Computed values

We ran HSE06//r2SCAN+rVV10 on a rearranged form of amorphous Si3N4 with NH2 and NH, after replacing 3.4 NH2 per nm² by Cl (1.16 nm² cell) (remark: a rebuilt layer, which a real surface needn't reach; one patch of a glass that a learned potential made) and found that its shift of the vacuum level from the unmodified surface, relative to the potential deep in the slab is 1.26 eV.

We ran HSE06//r2SCAN+rVV10 on 0.9 HCl/nm² adsorbed on hydroxylated monoclinic HfO2(001) with an initial bridging-OH coverage of 7.6 nm⁻² (surface area of 1.05 nm² per cell) and found that its shift of the vacuum level from the unmodified surface, relative to the potential deep in the slab is 0.05 eV.

We ran rev-vdW-DF2//r2SCAN+rVV10 on a rearranged form of bare β-Ga2O3(010), after replacing 5.1 O per nm² by 2 Cl each (1.37 nm² cell) (remark: a rebuilt layer, which a real surface needn't reach) and found that its shift of the vacuum level from the unmodified surface, relative to the potential deep in the slab is 0.15 eV.

When initially bare InP(110), after adsorbing 1.4 Cl per nm² (1.47 nm² cell) is calculated with HSE06//r2SCAN+rVV10 (remark: r2SCAN+rVV10 missed its lab check on level shifts), the shift of the vacuum level from the unmodified surface, relative to the potential deep in the slab is 0.44 eV.